Simulation summary

MoSi62N in R3m was studied in DFT (r2SCAN), where its D_calc equals 2.43 g/cm3, its E_compound − E_competing phases equals 99 meV atom⁻¹ and its E_coh per atom equals 4.64 eV per atom.
Within hybrid DFT (HSE06), HgSi2O4 in R-3m is found to have a net magnetic moment μ of 0.00 μ_B/atom.